Ge4Se3S [P-1], Ti on Ge's site, site 2i at 0.24 0.62 0.62; HSE06 (remark: further charges may be stable); emission width at 300 K (electron capture at charge +1) 0.25 eV
SSr₃Te₂ [I4/mmm], lithium replacing strontium (LiSr), position 2a, x/a = 0, y/b = 0, z/c = 0; r2SCAN+rVV10 with HSE06 band edges (remark: further charges may be stable); emission width at 300 K (electron capture at charge 0) 0.37 eV
α-O₂Te, niobium replacing tellurium (NbTe); DD-RSH-CAM; emission width at 300 K (hole capture at charge 0) 0.81 eV
AlLa₂O₆Sc [P2₁/c], magnesium replacing aluminum (MgAl); r2SCAN with HSE06 band edges; emission width at 300 K (electron capture at charge 0) 0.56 eV
BaMo₃O₁₀ [P2₁/c], chlorine replacing oxygen (ClO), Wyck. 4e, frac. coords [0.43, 0.64, 0.92]; r2SCAN with HSE06 band edges (remark: further charges may be stable); emission width at 300 K (hole capture at charge 0) 0.62 eV
wurtzite AlN [P63mc], N vacancy; HSE06; emission width at 300 K (hole capture at charge 0) 0.63 eV
Ba₂LaO₆Ta [C2/m], fluorine replacing oxygen (FO), Wyck. 4i, x/a = 0.27, y/b = 0, z/c = 0.2; r2SCAN with HSE06 band edges (remark: further charges may be stable); emission width at 300 K (hole capture at charge 0) 0.62 eV
Ba2Ti4O9F2 [C2/m], S on F's site; r2SCAN with HSE06 band edges (remark: further charges may be stable); emission width at 300 K (hole capture at charge -1) 0.60 eV
O₄SnSr₂ [Cmce], interstitial oxygen (Oᵢ); r2SCAN with HSE06 band edges (remark: further charges may be stable); emission width at 300 K (hole capture at charge -2) 0.63 eV
NaSi [C2/c], Si vacancy, site 8f at 0.06 0.2 0.69; r2SCAN with HSE06 band edges; emission width at 300 K (electron capture at charge +1) 0.32 eV
CaMg₂N₂ [P3̄m1], carbon replacing nitrogen (CN); r2SCAN with HSE06 band edges; emission width at 300 K (electron capture at charge 0) 0.50 eV
Sr3In2P4 [Pnnm], interstitial P; r2SCAN+rVV10 with HSE06 band edges; emission width at 300 K (electron capture at charge +1) 0.36 eV
AlGaSe₅Sr₂ [Cmc2₁], magnesium replacing aluminum (MgAl); r2SCAN+rVV10 with HSE06 band edges (remark: further charges may be stable); emission width at 300 K (electron capture at charge 0) 0.46 eV
Y2ZnS4 [Pnma], interstitial Y; r2SCAN with HSE06 band edges (remark: further charges may be stable); emission width at 300 K (hole capture at charge +2) 0.37 eV
orthorhombic YF3 [Pnma], interstitial Y; r2SCAN with HSE06 band edges; emission width at 300 K (hole capture at charge +2) 0.77 eV
O₄TiZr [P2/c], niobium replacing titanium (NbTi); r2SCAN with HSE06 band edges (remark: further charges may be stable); emission width at 300 K (hole capture at charge 0) 0.56 eV
monoclinic HfO₂, phosphorus replacing oxygen (PO), Wyck. 4e, frac. coords [0.43, 0.17, 0.66]; r2SCAN with HSE06 band edges (remark: further charges may be stable); emission width at 300 K (hole capture at charge -1) 0.62 eV
Ba4B2ON4 [Cmce], Co on Ba's site, site 8f at 0 0.19 0.31; r2SCAN with HSE06 band edges; emission width at 300 K (hole capture at charge -1) 0.63 eV
cubic Mg₃N₂, silicon replacing nitrogen (SiN), position 8a, x/a = 0, y/b = 0, z/c = 0; r2SCAN with HSE06 band edges (remark: further charges may be stable); emission width at 300 K (hole capture at charge -1) 0.45 eV
Cd₂SSe₂Zn [Cmc2₁], fluorine replacing selenium (FSe); r2SCAN+rVV10 with HSE06 band edges; emission width at 300 K (hole capture at charge -1) 0.46 eV
HfI₄ [C2/c], scandium replacing hafnium (ScHf); r2SCAN+rVV10 with HSE06 band edges (remark: further charges may be stable); emission width at 300 K (electron capture at charge 0) 0.47 eV
4H-CSi, lithium replacing carbon (LiC), position 2a, x/a = 0, y/b = 0, z/c = 0.19; DD-RSH-CAM (remark: further charges may be stable); emission width at 300 K (electron capture at charge +2) 0.46 eV
zinc-blende AlP [F-43m], P vacancy; r2SCAN with HSE06 band edges; emission width at 300 K (hole capture at charge 0) 0.35 eV
spinel N₄Sn₃ [Fd3̄m], nitrogen monovacancy (VN); r2SCAN with HSE06 band edges; emission width at 300 K (electron capture at charge +2) 0.39 eV